HSE06 predicts that Sn4Se3S3 (#10) (remark: doubtful: it includes the strain energy of another functional's geometry) has a mixing energy relative to Sn2Se3 and Sn2S3 in the R-3m structure of 7.351 meV atom⁻¹.